Co2PtS4 in Fd-3m by r²SCAN (remark: without LO-TO splitting) => highest Γ-point phonon frequency 439 cm-1
Y2OC2N4 in C2/c, at a temperature of 600 K by r²SCAN => lattice thermal conductivity κ_L in the a direction 2.2 W m-1 K-1, LTC along the b-axis 2.3 W m-1 K-1, lattice thermal conductivity κ_l in the c direction 2.8 W m-1 K-1
ordered Sb2Se1.5S1.5 in Pmc21 by r2SCAN+rVV10 => highest lattice vibrational frequency 312 cm-1, phonon band center 140 cm-1, Debye temp. (from avg. phonon frequency) 269 K, largest phonon DOS gap 0 cm-1, ZPVE 26.1 meV/atom, constant-volume specific heat capacity at 298 K 0.290 J g⁻¹ K⁻¹
Li3TaO4 in P2/c, holes by r2SCAN with spin–orbit coupling (remark: The holes are so heavy that they may hop rather than move in bands, which the calculation assumes) => Seebeck coefficient S at T = 600 K and doping concentration 1e+18 cm⁻³ 824 uV/K, Seebeck coefficient S at T = 600 K and doping concentration 1e+19 cm⁻³ 626 uV/K, Seebeck coefficient S at T = 600 K and doping concentration 1e+20 cm⁻³ 429 uV/K, Seebeck coefficient S at T = 600 K and doping concentration 1e+21 cm⁻³ 240 uV/K
Al6Ge5 in R-3c by HSE06 with spin–orbit coupling => Seebeck coefficient S of the undoped material at 600 K -205 uV/K, Seebeck coefficient S of the undoped material at 900 K -133 uV/K
NbCuO3F in P-1, at a temperature of 300 K by r²SCAN => 50% thermal conductivity accumulation frequency at 100 nm grain size 92 cm-1, 90% thermal conductivity accumulation frequency at 100 nm grain size 319 cm-1
VTiO4 in Cm, at a temperature of 600 K by r2SCAN+U => 50% thermal conductivity accumulation frequency at 100 nm grain size 124 cm-1, 90% thermal conductivity accumulation frequency at 100 nm grain size 333 cm-1
Li2ZnGeO4 in Pc by r²SCAN => constant-volume specific heat capacity at 298 K 0.669 J g⁻¹ K⁻¹
Nb3Si2 in P4/mbm by r²SCAN => lattice vibrational free energy at 50 K 46 meV/atom, lattice vibrational free energy at 100 K 45 meV/atom, lattice vibrational free energy at 200 K 33 meV/atom, lattice vibrational free energy at 298 K 12 meV/atom, lattice vibrational free energy at 600 K -93 meV/atom, lattice vibrational free energy at 1000 K -289 meV/atom
In2Ca2S5 in P-3m1, hole carriers by r2SCAN with spin–orbit coupling (remark: The undoped crystal's own electrons and holes change the coefficient by 10 μV/K or more up to 10¹⁸ per cm³ at 900 K, and the second set's often at heavier doping and lower temperature too. Those values hang on the gap, and on giving electrons and holes the same relaxation time. r2SCAN usually makes a gap too narrow. HSE06 gives these bands a gap of 1.64 eV) => highest power factor normalised by the relaxation time at room temperature 5.7 ×10¹⁰ W/(m K² s), highest power factor normalised by the relaxation time at 600 K 13 ×10¹⁰ W/(m K² s), highest power factor normalised by the relaxation time at 900 K 19 ×10¹⁰ W/(m K² s)
zirconium(IV) sulfide in P63mc by r2SCAN+rVV10 => one-dimensional rms displacement of Zr atoms at 298 K 0.096 angstrom, one-dimensional rms displacement of S atoms at 298 K 0.086 angstrom
ZnCaSrSbAs in Cmc21, at a temperature of 600 K by r2SCAN+rVV10 => phonon thermal conductivity (κ_ph) 1.3 W m-1 K-1, k_L (no isotope scattering) 1.3 W m-1 K-1, phonon thermal conductivity for a grain size of 100 nm 1.1 W m-1 K-1, phonon thermal diffusivity 0.84 mm²/s, C_V/V 1.50 MJ/(m³ K), heat-capacity-weighted anharmonic linewidth (% of frequency) 3.4